DFT results

According to r2SCAN shifted to the HSE06 gap, Li8Se6Th (R-3) has a refractive index perpendicular to the c axis at 589 nm of 2.33 and a c-axis refractive index at 589 nm of 2.36.
At the r2SCAN+rVV10 shifted to the HSE06 gap level, Na2AgCaBr5 (Cmc21) shows an a-axis refractive index at 589 nm of 1.80, a refractive index at 589 nm for light polarized along b of 1.82 and a c-axis refractive index at 589 nm of 1.82.
At the r2SCAN shifted to the HSE06 gap level, BiCu2GdO2S2 (P4mm) shows a refractive index perpendicular to the c axis at 589 nm of 3.10 and a c-axis refractive index at 589 nm of 3.05.
According to r2SCAN shifted to the HSE06 gap, BaCrLi3N3 (R-3) has a refractive index perpendicular to the c axis at 589 nm of 3.52 and a c-axis refractive index at 589 nm of 2.16.
According to r2SCAN shifted to the HSE06 gap, AgO4Te (C2/c) has a refractive index n at 589 nm for polarisation normal to (100) of 4.90, a refractive index at 589 nm for light polarized along b of 2.35 and a c-axis refractive index at 589 nm of 4.94.
At the r2SCAN shifted to the HSE06 gap level, BaBiLaO6Sr (P-1) shows a principal index of refraction at λ = 589 nm with vibration direction 12° from c of 2.06, an index of refraction at 589 nm along a principal axis tilted 33° from b of 2.07 and a refractive index n at 34° from [100] (λ = 589 nm) of 2.08.
According to r2SCAN+rVV10 shifted to the HSE06 gap, CsK4CuSb2 (R-3m) has a refractive index perpendicular to the c axis at 589 nm of 2.89 and a c-axis refractive index at 589 nm of 3.80.
At the r2SCAN+rVV10 shifted to the HSE06 gap level, InO3Tl3 (P2_1/m) shows a refractive index n at 42° from [100] (λ = 589 nm) of 3.07, a principal index of refraction at λ = 589 nm with vibration direction 43° from c of 3.29 and a refractive index at 589 nm for light polarized along b of 3.63.
At the r2SCAN shifted to the HSE06 gap level, F8KReTl2 (P2/m) shows a refractive index n at 32° from [100] (λ = 589 nm) of 1.62, a refractive index at 589 nm for light polarized along b of 1.76 and a principal index of refraction at λ = 589 nm with vibration direction 36° from c of 2.31.
According to r2SCAN+rVV10 shifted to the HSE06 gap, C9H14ClNO4 (P-1) has a refractive index n at 26° from [100] (λ = 589 nm) of 1.57, an index of refraction at 589 nm along a principal axis tilted 22° from b of 1.78 and a principal index of refraction at λ = 589 nm with vibration direction 24° from c of 1.79.
At the r2SCAN+U shifted to the HSE06 gap level, F6FeRbSb (P1) shows a refractive index n at 25° from [100] (λ = 589 nm) of 1.55, an index of refraction at 589 nm along a principal axis tilted 49° from b of 1.61 and a principal index of refraction at λ = 589 nm with vibration direction 13° from c of 1.63.
At the r2SCAN shifted to the HSE06 gap level, Cs2RuTe3O12 (R-3m) shows a refractive index perpendicular to the c axis at 589 nm of 2.18 and a c-axis refractive index at 589 nm of 2.61.